First-principles data

r²SCAN gives AuScGeO<sub>5</sub> (P2<sub>1</sub>2<sub>1</sub>2<sub>1</sub>) a volume per atom of 11.5 Å^3/atom.
r2SCAN+rVV10 predicts that NiPtS2 (P1) has a volume per atom of 15.7 Å^3/atom.
r²SCAN predicts that Co<sub>2</sub>PdZn<sub>2</sub> (P4/nmm) has a volume per atom of 12.7 Å^3/atom.
r²SCAN predicts that Ba3(BO3)2 (R-3c) has a volume per atom of 16.1 Å^3/atom.